Q: What does r2SCAN molecular dynamics give for the recoil ejection of H from the surface of H/W(110) at a coverage of 21.2 atoms/nm² (2.985 eV H recoil perpendicular to and away from the surface, outermost site, 2 H–W surface bonds, cell area 0.85 nm², 0 K, one run)?
A: The kinetic energy of the hydrogen atom's motion normal to the surface at 2.34 fs into the trajectory is 2.30 eV, the kinetic energy of the hydrogen atom's motion normal to the surface at 5.26 fs into the trajectory is 1.18 eV, the kinetic energy of the hydrogen atom's motion normal to the surface at 9.69 fs into the trajectory is 0.44 eV, the kinetic energy of the hydrogen atom's motion normal to the surface at 16.59 fs into the trajectory is 0.20 eV and the kinetic energy of the hydrogen atom's motion normal to the surface at 24.11 fs into the trajectory is 0.14 eV.